La₃GeTe₂ (P3̄m1, #164); AM05; density of states within about 0.2 eV of the Fermi level 0.404 states/eV per atom
Zr₂S (P6₃/mmc, #194), +0.75% uniaxial strain along [0001]; r²SCAN (remark: without LO-TO splitting); highest zone-center phonon frequency 313 cm⁻¹